Simulation summary

When the Cs-Pb-Sn compound CsPb3Sn2 (P-3m1) is calculated with r2SCAN+rVV10, the integrated solar absorptance A_sol of an optically flat surface is 36 %, the −ε′/ε″ (633 nm) is 0.34, the optical reflectivity at a wavelength of 633 nm is 62 %, the visible light transmission (VLT) at 10 nm film thickness is 28 %, the reflectance difference between polarizations at 633 nm is 33 points and the second-largest principal plasma energy ħω_p as a fraction of the largest is 1.

When the calcium magnesium silicide Ca7Mg6Si14 (P6/mmm) is calculated with r²SCAN, the integrated solar absorptance A_sol of an optically flat surface is 55 %, the −ε′/ε″ (555 nm) is 0.00, the optical reflectivity at a wavelength of 555 nm is 42 %, the visible light transmission (VLT) at 10 nm film thickness is 27 %, the reflectance difference between polarizations at 555 nm is 16 points and the second-largest principal plasma energy ħω_p as a fraction of the largest is 0.31.

When the Cs-Ra-Sn compound CsRaSn4 (F-43m) is calculated with r²SCAN, the integrated solar absorptance A_sol of an optically flat surface is 27 %, the −ε′/ε″ (555 nm) is 1.00, the optical reflectivity at a wavelength of 555 nm is 63 %, the visible light transmission (VLT) at 10 nm film thickness is 47 %, the reflectance difference between polarizations at 555 nm is 0 points and the second-largest principal plasma energy ħω_p as a fraction of the largest is 1.

When LiRh2P2 (I4/mmm) is calculated with r²SCAN, the integrated solar absorptance A_sol of an optically flat surface is 48 %, the −ε′/ε″ (633 nm) is 0.00 and the optical reflectivity at a wavelength of 633 nm is 45 %.

When TaWB3 (Cmcm) is calculated with r²SCAN, the integrated solar absorptance A_sol of an optically flat surface is 31 %, the −ε′/ε″ (450 nm) is 0.49, the optical reflectivity at a wavelength of 450 nm is 59 % and the reflectance difference between polarizations at 450 nm is 6 points.

When the Y-Ni-Sn compound YNiSn (P-62m) is calculated with r²SCAN, the integrated solar absorptance A_sol of an optically flat surface is 46 %, the −ε′/ε″ (633 nm) is 0.10, the optical reflectivity at a wavelength of 633 nm is 57 %, the visible light transmission (VLT) at 10 nm film thickness is 29 %, the reflectance difference between polarizations at 633 nm is 2 points and the ⟨ε2^inter⟩ (λ = 800–2500 nm) is 25.6.

When the rubidium rhodium phosphide RbRh2P2 (I4/mmm) is calculated with r²SCAN, the integrated solar absorptance A_sol of an optically flat surface is 62 %, the −ε′/ε″ (633 nm) is 0.00 and the optical reflectivity at a wavelength of 633 nm is 31 %.

When the Ca-Mg-Ni compound CaMgNi4 (F-43m) is calculated with r²SCAN, the integrated solar absorptance A_sol of an optically flat surface is 35 %, the −ε′/ε″ (555 nm) is 0.61, the optical reflectivity at a wavelength of 555 nm is 62 %, the visible light transmission (VLT) at 10 nm film thickness is 30 %, the reflectance difference between polarizations at 555 nm is 0 points and the second-largest principal plasma energy ħω_p as a fraction of the largest is 1.